First-principles data

[DFT (r2SCAN)] a-(ZnO)0.5(WO3)0.2(GeO2)0.15(SiO2)0.15 (remark: a learned potential made the glass): static dielectric constant = 10.4
[r2SCAN+rVV10] amorphous Ti85Pb8Nb7 oxide (remark: a learned potential made the glass): density = 4.557 g/cm³, Young's modulus = 101 GPa, mean coordination of the cations = 5.80, mean bond length = 2.014 Å, formation energy = -3.16 eV/atom
[DFT (r2SCAN)] a-LaO1.091N0.273 (remark: a learned potential made the glass): static dielectric constant = 26.5
[r2SCAN with HSE06's shift] a-(B2O3)0.65(Al2O3)0.35 (remark: a learned potential made the glass): theoretical Tauc gap = 6.99 eV, refractive index at 633 nm = 1.518
[DFT (r2SCAN)] amorphous Si40N35H25 at 2.355 g/cm³ (remark: a learned potential made the glass): static dielectric constant = 7.52
[r2SCAN+rVV10] amorphous Ge26Te74 (remark: a learned potential made the glass): density = 5.412 g/cm³, Young's modulus = 20.0 GPa, mean coordination = 2.61, mean bond length = 2.701 Å, formation energy = 0.0724 eV/atom
[DFT (r2SCAN)] amorphous Sb25Ge13Se37Te25 (remark: a learned potential made the glass): static dielectric constant = 23.8
[r2SCAN with HSE06's shift] a-Mg0.35Si0.3B0.27Al0.08O1.073N0.268 (remark: a learned potential made the glass): theoretical Tauc gap = 5.40 eV, refractive index at 633 nm = 1.637
[r2SCAN+rVV10] a-B47C7N46 (ρ = 3.114 g/cm³) (remark: a learned potential made the glass): Young's modulus = 528 GPa, mean coordination = 3.64, mean bond length = 1.532 Å, formation energy = -0.757 eV/atom, pressure = 12 GPa
[r2SCAN with HSE06's shift] a-Ge8Se92 (remark: a learned potential made the glass): refractive index at 1550 nm = 2.578
[r2SCAN+rVV10] a-Ge42Sb26Te32 (remark: a learned potential made the glass): density = 5.686 g/cm³, Young's modulus = 35.8 GPa, mean coordination = 3.18, mean bond length = 2.690 Å, formation energy = 0.0946 eV/atom
[DFT (r2SCAN)] a-(Ta2O5)0.399(TiO2)0.392(WO3)0.21 (remark: a learned potential made the glass): static dielectric constant = 20.0
[r2SCAN with HSE06's shift] amorphous Ge38In16Se46 (remark: a learned potential made the glass; this method failed a lab check: Tauc gap, between like materials): theoretical Tauc gap = 0.594 eV
[r2SCAN+rVV10] a-(HfO2)0.568(ZrO2)0.295(Nb2O5)0.136 (remark: a learned potential made the glass): density = 7.142 g/cm³, Young's modulus = 134 GPa, mean coordination of the cations = 6.29, mean bond length = 2.087 Å, formation energy = -3.48 eV/atom
[DFT (r2SCAN)] amorphous Hf83Lu12La5 oxynitride with 50% N (remark: a learned potential made the glass): static dielectric constant = 24.3
[r2SCAN+rVV10] a-Si41Te59 (remark: a learned potential made the glass): density = 4.253 g/cm³, Young's modulus = 21.9 GPa, mean coordination = 2.83, mean bond length = 2.514 Å, formation energy = 0.0338 eV/atom